Calculated properties

| compound | case | method | remark | result |
|---|---|---|---|---|
| 5-coordinate surface site on α-AlF3(01-12) | ligand transfer F* + AlCl(CH3)2 → Cl* + AlF(CH3)2, which hands Cl to a top Al atom (originally bonded to 5 F), 1.92 nm² cell | rev-vdW-DF2//r2SCAN+rVV10 | not checked against measurements | energy of the most strongly bound state found (relative to the separated reactants) -2.44 eV |
| a-HfO2 with an areal fluorine density of 6.7×10¹⁴ cm⁻² | ligand transfer F* + Al(CH3)3 → CH3* + AlF(CH3)2, which hands CH3 to a top Hf atom (originally bonded to 5 F and 1 O), 1.19 nm² cell | RPBE//r2SCAN+rVV10 | not checked against measurements; one patch of a glass that a learned potential made; the surface is metastable, as it has a lower form | energy of the most strongly bound state found (relative to the separated reactants) -0.97 eV; reaction energy (from the most strongly bound state found to the separated products) 1.25 eV |
| ZrF4 (β polymorph), (-111) surface | ligand transfer F* + Ga(NMe2)3 → NMe2* + GaF(NMe2)2, which hands NMe2 to a top Zr atom (originally bonded to 6 F), 1.80 nm² cell | r2SCAN+rVV10 | not checked against measurements | energy of the most strongly bound state found (relative to the separated reactants) -2.05 eV; reaction energy (from the most strongly bound state found to the separated products) 2.13 eV |